Simulation summary

BaCo2Si2, (101) film, about 11 Å thick (on the ordered crystal's own axes), with Pb for the outermost Si by HSE06 => density of states within about 0.2 eV of the Fermi level 0.425 states/eV per atom
zirconium vanadate (ZrV2O7) (Pa-3), Ir-on-Zr substitution (Ir_Zr), sublattice concentration 1/4 by PBEsol => substitution energy 8.78 eV
Ti4IrCu, thin film exposing the (110) face, thickness ~8 Å, Au replacing the outermost Cu atoms by BEEF-vdW => net moment 0.20 μB per atom
Ga2MnWO8 (Cmmm), neutral O vacancy (next to 2 Ga and 1 W), 24-atom cell by SOGGA11-X (remark: doubtful: the run may have ended in a false, metastable or unconverged electronic or spin state) => calculated widest gap near the Fermi level 4.917 eV, calculated gap between filled and empty levels 4.917 eV, net spin moment of the cell 4 μB, largest spin moment on one atom 1.935 μB